r²SCAN+rVV10 gives the ligand transfer F* + TiCl4 → Cl* + TiFCl3, which hands Cl to a top Ga atom (originally bonded to 5 F) on amorphous-phase GaF₃ (surface unit cell of 1.39 nm²) (remark: this method missed its lab check on barriers; a higher saddle may lie on the way; a ligand has nearly transferred in the adsorbed state; a lower path may exist; a more strongly bound state lies off this path; one site of one small amorphous model; the barrier may be largely the molecule's release from another site; the saddle may be that of another motion) an overall barrier (largest rise from any state to a later one, desorption included) of 0.87 eV.
r²SCAN+rVV10 on rescaled rev-vdW-DF2 geometries gives surfaceward diffusion of N at C49-TiSi₂(021) (Si termination) (axes a < c < b, the most weakly bound atom of an adsorbed layer of 4.9 N atoms/nm² (4 per cell), with the others left on the surface, from its most stable site 2.37 to 4.73 Å deep to that up to 2.37 Å deep) (remark: not checked against measurements; the real surface would probably be partly covered by its own adatoms; a lower minimum on the inner side makes the barrier from there higher) an overall barrier (without zero-point energy) of 1.57 eV.
RPBE on rescaled rev-vdW-DF2 geometries predicts that outward nitrogen transport at the (10-10)-oriented ruthenium surface (most weakly bound atom of a 10.1 atoms/nm² N adlayer (7 per cell), the rest remaining adsorbed, from its most stable site at a depth of 2.15–4.3 Å to its most stable subsurface site within 2.15 Å of the surface) (remark: not checked against measurements; the saddle leads to a state with another adatom moved) has an overall barrier (without zero-point energy) of 0.93 eV.
r²SCAN+rVV10 predicts that the ligand transfer F* + SnCl4 → Cl* + SnFCl3, which hands Cl to a top Hf atom (originally bonded to 5 F and 3 O) on fluorinated (-111) facet of m-HfO₂ carrying 18.3 F per square nanometre (surface unit cell of 1.31 nm²) (remark: this method missed its lab check on barriers; a higher saddle may lie on the way; a lower path may exist; a more strongly bound state lies off this path; the saddle may be that of another motion; the starting site has a lower form; the surface is metastable, as it has a lower form) has an overall barrier (largest rise from any state to a later one, desorption included) of 1.30 eV.
RPBE//r²SCAN+rVV10 predicts that the reaction O-H* + Ga(acac)3 → O-Ga(acac)2* + Hacac (first ligand exchange) on hydroxylated β-Ga₂O₃(010) with 5.8 terminal and 5.8 bridging OH/nm² (surface cell area 1.37 nm²) (remark: r2SCAN+rVV10 missed its lab check on barriers; the path ends above the lowest product, and the step's own rise may be far lower) has an overall barrier (largest rise from any state to a later one, desorption included) of 2.26 eV.
rev-vdW-DF2//r²SCAN+rVV10 predicts that the reaction O-GaEt2* + OH → O-GaEt(CH2CH2)* + H2O (hydrogen abstraction by a radical; following O-H* + GaEt3 → O-GaEt2* + C2H6; the grafted Ga is bonded to one O and one OH of the surface) on hydroxylated α-cristobalite SiO₂(101) (single silanols, 4.9 OH/nm²) (1.63 nm² surface cell) (remark: not checked against measurements; no saddle was found) has an overall barrier (largest rise from any state to a later one, desorption included) of 0.56 eV.
HSE06-D3(BJ)//r²SCAN+rVV10 predicts that the reaction O-H* + Al(acac)3 → O-Al(acac)2* + Hacac (first ligand exchange) on hydroxylated α-Al₂O₃(0001) with 15.3 bridging OH per nm² (1.37 nm² surface cell) (remark: r2SCAN+rVV10 missed its lab check on barriers; a higher saddle may lie on the way; other bonds change too) has an overall barrier (largest rise from any state to a later one, desorption included) of 1.40 eV.
BEEF-vdW on rescaled rev-vdW-DF2 geometries gives H diffusion toward the bulk at the Al-terminated NiAl(100) surface (most weakly bound H adatom at a coverage of 10.6 atoms/nm² (7 per cell), the rest remaining adsorbed, from its most stable surface site to its most stable subsurface site within 2.15 Å of the surface) (remark: not checked against measurements) an overall barrier (without zero-point energy) of 0.75 eV.
rev-vdW-DF2//r²SCAN+rVV10 gives the reaction O-H* + Zr(NMe2)4 → O-Zr(NMe2)3* + HNMe2 (first ligand exchange) on hydroxylated m-ZrO₂(-111) (4.5 bridging OH nm⁻²) (surface cell area 1.33 nm²) (remark: r2SCAN+rVV10 missed its lab check on barriers; a higher saddle may lie on the way; a lower path may exist; the path ends above the lowest product, and the step's own rise may be far lower) an overall barrier (largest rise from any state to a later one, desorption included) of 0.59 eV.
rev-vdW-DF2 gives O in-diffusion at Si/Ti-terminated TiSi(210) (axes b < c < a, the most weakly bound atom of an adsorbed layer of 10.3 O atoms/nm² (10 per cell), with the others left on the surface, from its most stable site on the surface to that up to 2.15 Å deep) (remark: not checked against measurements) an overall barrier (without zero-point energy) of 0.67 eV, a zero-point correction to the barrier of -0.03 eV and a rate prefactor (300 °C) of 8e+12 s⁻¹.
RPBE on rescaled rev-vdW-DF2 geometries predicts that N diffusing outward at the hexagonal MoSi₂(10-11) surface with Si termination (most weakly bound atom of a 5.6 atoms/nm² N adlayer (4 per cell), the rest remaining adsorbed, from its most stable site at a depth of 2.15–4.3 Å to its most stable subsurface site within 2.15 Å of the surface) (remark: not checked against measurements; the layer reconstructs the surface, and other reconstructions may be lower; a lower route may have been missed) has an overall barrier (without zero-point energy) of 0.61 eV.